| Compound | Space group | Case | Functional | Remark | Result |
|---|---|---|---|---|---|
| rock-salt YS | Fm-3m | (110) surface, ending in YS over YS | r²SCAN | - | mean tensile surface stress (τ11 + τ22)/2 1.2 N/m |
| CuZn2AlTe4 | I-42m, no. 121 | zinc-site indium (In(Zn)), in the growth that favours it most | r²SCAN+rVV10 with HSE06 band edges | - | formation energy (charge +1, Fermi level at VBM) -0.34 eV; formation energy (charge -1, Fermi level at VBM) 2.94 eV |
| Ga(IO3)3 | P63, no. 173 | oxygen-site nitrogen (N(O)), site 6c at 0.13 0.55 0.79 | r²SCAN with HSE06 band edges | further charges may be stable | 300 K emission peak width (FWHM) for capture of a CBM electron by the 0 charge state 0.63 eV |
| Sr3TeS2 | Immm | Cl on S's site, in the growth that favours it most | r²SCAN+rVV10 with HSE06 band edges | - | formation energy (charge +1, Fermi level at VBM) -2.49 eV; formation energy (charge 0, Fermi level at VBM) 0.11 eV |
| GaTe | C2/m, no. 12 | - | HSE06 | - | calculated energy band gap of an isolated layer 1.65 eV |
| CdSc2Se4 | Fd-3m | Mg on Sc's site, in the growth that favours it most | r²SCAN+rVV10 with HSE06 band edges | - | formation energy (charge 0, Fermi level at VBM) 1.06 eV; formation energy (charge -1, Fermi level at VBM) 1.11 eV |
| MoP2O7 | Pa-3 | - | r²SCAN+U | - | formation energy from the elements -2.30 eV per atom |
| PdZrTe2 | P3m1, no. 156 | - | HSE06 | - | calculated energy band gap of an isolated layer 1.09 eV |
| (100)-oriented C8H12Li2N2O13 surface | P21/m, no. 11 | terminated by 2 H, with H2O4 beneath | r²SCAN+rVV10 | - | outward relaxation of surface H atoms relative to the slab center -0.97 Å |
| KBaYSi2O7 | P21/c, no. 14 | missing barium atom (v(Ba)) | r²SCAN with HSE06 band edges | further charges may be stable | 300 K emission peak width (FWHM) for capture of a CBM electron by the -1 charge state 0.77 eV |
| lisiguangite (BiCuPtS3) | - | bismuth-site tin (Sn(Bi)), in the growth that favours it most | r²SCAN with HSE06 band edges | - | formation energy with the Fermi level at midgap 0.38 eV |
| Tl2SnSeS | P21/m, no. 11 | - | r²SCAN+rVV10 | - | shortest Sn–S bond length 2.50 Å; shortest Sn–Se bond length 2.73 Å; shortest Tl–S bond length 2.91 Å; shortest Tl–Se bond length 3.04 Å |
| LiInMo3O8 | P3m1, no. 156 | molybdenum-on-indium antisite (Mo(In)), in the growth that favours it most | r²SCAN with HSE06 band edges | further charges may be stable | formation energy with the Fermi level at midgap -0.04 eV |
| Ca2Ta2O6F | Fd-3m | (331) surface, ending in O over F | r²SCAN | - | WF 2.85 eV |
| WMoS4 | Amm2 | interstitial S, in the growth that favours it most | r²SCAN+rVV10 with HSE06 band edges | further charges may be stable | formation energy with the Fermi level at midgap 2.92 eV |
| ErZnAsO | P4/nmm | (101) surface, ending in Er over ZnO, from the bulk band edges | r²SCAN | 4f levels left out | electron affinity χ 1.65 eV |
| MnCo2 | Cmcm, no. 63 | - | r²SCAN | - | atomic volume 11.7 Å³ per atom |
| CuMg2AlSe4 | I-42m, no. 121 | magnesium-site vanadium | r²SCAN with HSE06 band edges | further charges may be stable | trap level Et − Ev (+/0) 1.41 eV; trap depth Ec − Et (+/0) 1.30 eV |
| Ca3Ge4 | P63/m, no. 176 | germanium-site nitrogen (N(Ge)), site 12i at 0.09 0.35 0.1 | HSE06 | - | trap level Et − Ev (+/0) 0.68 eV; trap depth Ec − Et (+/0) 0.01 eV; trap level Et − Ev (0/-) 0.70 eV; trap depth Ec − Et (0/-) 0.00 eV |
| Ga2O3 | - | B migration by the interstitial mechanism, β-phase, charge +3 | RPA+ on HSE06's orbitals | this method missed its lab check | migration energy along the [0 1 0] direction 1.19 eV |
| ordered MgTe0.5Se0.5 | I-42d, no. 122 | interstitial magnesium (Mg(i)), in the growth that favours it most | r²SCAN+rVV10 with HSE06 band edges | - | formation energy (charge +2, Fermi level at VBM) -2.68 eV |
| (001)-oriented SrAg2Si2 surface | I4/mmm, no. 139 | terminated by a half layer of Ag, with Si beneath | r²SCAN | - | outward relaxation of surface Ag atoms relative to the slab center -0.33 Å |
| C16H17N3O4 | P-1, no. 2 | missing carbon atom (v(C)), site 2i at 0.45 0.74 0.24, in equilibrium with the phases into which the crystal would decompose | r²SCAN+rVV10 with HSE06 band edges | - | formation energy with the Fermi level at midgap 0.14 eV |
| (10-10)-oriented ordered LaCuGe0.5Si0.5 surface | P-6m2, no. 187 | CuGe-terminated, with CuSi beneath | r²SCAN | - | WF 4.54 eV |